- orthorhombic ordered Zr0.5Ti0.5B (No. 38): r2SCAN meta-GGA (remark: the magnetic order is undecided) largest atomic moment 0.09 μB, magnetisation 0.05 T, size of the spin polarisation at Fermi level 18 %, lead of parallel spins over the best other order 1 meV per magnetic atom